{"formula": "TlGeBr3", "sg": "R3m", "xc": "HSE06", "calculated smallest direct band-gap energy Eg,dir [eV]": 1.27}
{"formula": "Li5Hf2B2", "sg": "P-6m2, hexagonal", "xc": "PBE", "net magnetization [μ_B/atom]": 0.0}